DFT results

According to HSE06-D3(BJ)//r²SCAN+rVV10, the reaction In* + F* + CH4(g) → In(CH3)* + HF(g) at a top In atom (originally bonded to 3 O and 3 F) on F-terminated bixbyite In₂O₃(111) (3.4 F nm⁻²) (1.78 nm² slab cell) (remark: not checked against measurements; a state may be metastable) has a reaction energy of the ligand's uptake of 1.85 eV. At the rev-vdW-DF2//r²SCAN+rVV10 level, the reaction Sc* + F* + SiCl4(g) → ScCl* + SiFCl3(g) at a top Sc atom (originally bonded to 5 F) on fivefold-coordinated site on ScF₃(100) (1.62 nm² slab cell) (remark: not checked against measurements) shows a reaction energy of the ligand's uptake of -0.35 eV. At the RPBE//r²SCAN+rVV10 level, the reaction Zn(SCH3)* + F* + CH3SH(g) → Zn(SCH3)2* + HF(g) at a top Zn atom (originally bonded to 4 F and 1 O) on fluorine-passivated wurtzite ZnO(101̄0) with 11.9 fluorine atoms per nm² (1.34 nm² slab cell) (remark: not checked against measurements; the surface is metastable, as it has a lower form) shows a reaction energy of the ligand's uptake of 0.11 eV. According to rev-vdW-DF2//r²SCAN+rVV10, the reaction Zr(acac)3* + Hacac(g) → Zr(acac)4* + H* (on O) at a top Zr atom (originally bonded to 6 O) on bare monoclinic ZrO2(-111) (1.33 nm² cell) (remark: not checked against measurements; a state may be metastable; crowded by its periodic images) has a reaction energy of the ligand's uptake of -0.81 eV.